First-principles data

[DFT-r2SCAN] amorphous indium zinc oxide with an atomic In:Zn ratio of 2:1, O atom (bonded to 3 In and 1 Zn; 3.60 Å from the defect) at interstitial H (charge -1; as a hydroxyl; nearest metals Zn at 2.5 Å, Zn at 2.6 Å, In at 2.7 Å, In at 2.8 Å and In at 2.9 Å) (remark: not checked against measurements; a learned potential made the glass; metals trap two of the electrons, and in HSE06 such forms are almost never as stable as charge +1; includes a lasting rearrangement of the glass; without the cell's charged background, about 0.2 eV higher per unit of positive charge; with the core hole its sign may differ): O 1s XPS binding energy shift (initial-state approximation) referenced to the mean of all O sites in the defect-free film = -0.10 eV, initial-state ΔBE(O 1s) vs. the same atom without the defect = -0.10 eV
[TASK on r2SCAN geometries] 1.4×10²¹ cm⁻³ Zn-doped GaAlAs2 (P-4m2 host, Ga-site dopant fraction 12.5%), ordered alloy, periodic array of neutral dopants, at the undoped r2SCAN lattice, no spin-orbit coupling (remark: not checked against measurements): hole–dopant scattering potential (rms matrix element × cell volume) for states 0.78 Å⁻¹ apart and 0.23 eV from the band edge = 69 eV Å³
[DFT-r2SCAN] alpha-Al2O3 (space group R-3c, #167), hafnium dopant on an aluminum site adjacent to a germanium dopant on an aluminum site, in its lowest form at each charge (remark: not checked against measurements): V_rel (q = 0) = 19.7 Å3, strain derivative of the formation energy in charge state 0 under tensile biaxial strain in the (001) plane = -549 meV/%, strain derivative of the defect formation energy under uniaxial tension along [100], charge state 0 = -194 meV/%
[DD-r2SCAN] hexagonal La2O3 (space group P-3m1), N on O's site, net spin 2 μB at charge +3 and 1 μB at charge +2 (remark: one charge is never the lowest (negative U)): mass-weighted atomic displacement between the relaxed +3 and +2 charge states = 4.32 amu^½ Å, ΔR_max between charge states +3 and +2 = 0.39 angstrom
[DFT-HSE06] wurtzite BeO, hydrogen interstitial adjacent to a lithium dopant on a beryllium site, in its lowest form at each charge (remark: the pair may not be bound; not checked against measurements): defect relaxation volume in charge state -2 at E_F = E_VBM = 12.7 Å3, relaxation volume for q = -2, E_F at the CBM = -3.3 Å3, dΔE_f/dε for (001) in-plane biaxial strain (positive in tension), q = -2, ε_F = 0 at the VBM = -406 meV/%, rate of change of the formation energy with uniaxial-stress tensile strain along [100], q = -2, Fermi energy at the valence band edge, lowest value over orientations = -159 meV/%, maximum strain derivative of the defect formation energy over orientations, uniaxial tension along [100], charge state -2, Fermi level at the VBM = -149 meV/%
[ωB97M-V/C-PCM//B3LYP-D4] H2PO4⁻-promoted Si–O bond hydrolysis of the SiO2 cluster model Si(OSiH3)3-OH in water, 3 further explicit waters, etchant at 1 mol/L, associative path (remark: this method missed its lab check): overall free-energy barrier ΔG‡ (25 °C, largest climb from the reactants or any earlier minimum) = 52.3 kJ mol⁻¹, log10 of the pseudo-first-order Eyring rate constant per bond in s⁻¹ at 25 °C and 1 mol/L etchant = 3.6
[rev-vdW-DF2 with HSE06 band edges] ordered Mg0.5Zn0.5O (space group Pmc21, #26), chromium dopant on a magnesium site, an ordered alloy, with the pure elements as reservoirs (remark: not checked against measurements): defect formation energy with E_F halfway between the VBM and CBM = 1.57 eV, defect charge state q (E_F at midgap) = 2 e
[DFT-PBEsol] TiSi (space group Pnma, #62), randomly distributed substitutional Ti on Si sites, 3.1 per 100 lattice sites, or 6% of the Si sites, begun with parallel moments (remark: relaxed without spin): typical nearest-neighbor distance d(Si–Si) = 2.39 angstrom, typical shortest Si–Ti distance for each Si atom = 2.54 angstrom, typical nearest-neighbor distance d(Ti–Ti) = 3.08 angstrom
[rev-vdW-DF2] reaction Hf(N(CH3)2)(NH2)(Cp)* + H* → Hf(NH2)(Cp)* + HN(CH3)2* on Hf/N-terminated HfN(100) (remark: this method missed its lab check; the saddle is only one stage's, and another may be higher; DFT didn't follow the whole path): reaction barrier referenced to the separately adsorbed reactants = 2.07 eV
[PBEsol on rescaled r2SCAN geometries] Cu2Al3 (space group P-3m1, #164), isolated [2-1-10] nanowire with a diameter of 0.74 nm, made, 12 atoms per repeat, as Al7Cu5, 300 K, current along the wire (remark: not checked against measurements; partly reconstructed from the ideal cut): ballistic conductance = 5.32 G₀, G_ballistic/A = 0.971 ×10¹⁵ S/m², specific ballistic conductance (G/A) divided by its bulk value = 1.67, (σ/τ)/(σ/τ)_bulk at equal constant τ = 1.79
[binary-encounter-Bethe (BEB) theory on G0W0 levels//ωB97X-D3(BJ)] gaseous FCN, name: cyanogen fluoride (remark: not checked against measurements): 200 eV total electron ionisation (EI) cross-section = 3.68 Å², 500 eV total electron ionisation (EI) cross-section = 2.34 Å², 1000 eV total electron ionisation (EI) cross-section = 1.47 Å²
[DFT-r2SCAN] Hf0.5Zr0.5O2 in the polar orthorhombic Pca2_1 structure with Al replacing 6.25% and Ti replacing 3.12% of the cations, charge-balanced by vacancies on 1.56% of the O sites, stress-free, one quasi-random Zr15Hf14Al2TiO63 cell (remark: not checked against measurements): lattice parameter a = 5.268 angstrom, lattice constant b = 5.017 angstrom, unit-cell parameter c = 5.063 angstrom
[transition-state theory with Eckart tunneling on PW6B95-D3(BJ)//ωB97X-D3(BJ)] homogeneous gas-phase protolytic reaction between Ti(CH3)Cl3 and HI producing Ti(CH3)Cl2I and HCl (remark: the same calculation in ωB97M-V missed its lab check on rates): log10 of the high-pressure-limit rate constant (cm³ molecule⁻¹ s⁻¹) at 100 °C = -20.5, log10 of the high-pressure-limit rate constant (cm³ molecule⁻¹ s⁻¹) at 200 °C = -18.9, log10 of the high-pressure-limit rate constant (cm³ molecule⁻¹ s⁻¹) at 300 °C = -17.8, log10 of the high-pressure-limit rate constant (cm³ molecule⁻¹ s⁻¹) at 400 °C = -17.0
[DD-r2SCAN] C (space group Fd-3m, #227), tin-vacancy complex, in its lowest form at each charge: lowest principal value of the defect elastic dipole, q = -2, Fermi energy at the valence-band maximum (expansion positive) = 1.7 eV, elastic dipole tensor, middle principal component, q = -2, E_F at VBM, positive if the defect expands the lattice = 49.4 eV, maximum eigenvalue of the elastic dipole tensor P_ij for q = -2 and E_F = E_VBM (positive = expansive) = 49.4 eV
[r2SCAN with half a core hole] amorphous indium gallium zinc oxide with an atomic ratio of In:Ga:Zn = 1:4:1, O atom (neighbours Ga at 1.81 Å (which has 4 O), Zn at 1.88 Å (4 O), Zn at 2.05 Å (4 O); 2.63 Å from the defect) at an O vacancy (charge +2; the missing O was bonded to 2 In and 1 Ga; nearest metals In at 2.3 Å, Ga at 2.7 Å, In at 2.8 Å, Ga at 3.1 Å and Ga at 3.3 Å), 1 eV broadening, energy scale calibrated to ZnO's measured peak (remark: such values missed their lab check; a learned potential made the glass): E_onset (O K-edge, σ = 0.25 Mb) = 531.70 eV, O K-edge XAS centroid (528–548 eV) = 538.84 eV, O K-edge XAS peak position (1st of 3 peaks) = 534.6 eV, position of the 2nd of 3 oxygen K-edge absorption peaks = 537.5 eV, energy of the 3rd of 3 peaks in the O K-edge XAS spectrum = 545.8 eV
[G0W0@ωB97X-D3(BJ)//ωB97X-D3(BJ)] gaseous Pt(CO)2(SMe2), name: dicarbonyl(dimethyl sulfide)platinum (remark: not checked against measurements): BE of occupied level 1 (levels counted from the highest, degeneracies grouped) = 8.1 eV, BE of occupied level 2 (levels counted from the highest, degeneracies grouped) = 8.4 eV, BE of occupied level 3 (levels counted from the highest, degeneracies grouped) = 8.8 eV, BE of occupied level 4 (levels counted from the highest, degeneracies grouped) = 9.0 eV, BE of occupied level 5 (levels counted from the highest, degeneracies grouped) = 9.7 eV, BE of occupied level 6 (levels counted from the highest, degeneracies grouped) = 10.9 eV